Calculated properties

r²SCAN predicts that FeCo3Sb12 (R-3) has a formation energy from the elements of -0.09 eV per atom.

r²SCAN predicts that K3Sm(BO3)2 (Pnma, #62) has a formation energy from the elements of -2.68 eV per atom.

r2SCAN+rVV10 predicts that (NH4)2SeBr6 (Fm-3m, #225) has a formation energy from the elements of -0.48 eV per atom.

r²SCAN predicts that CsIrO4 (C2/c, #15) has a formation energy from the elements of -1.00 eV per atom.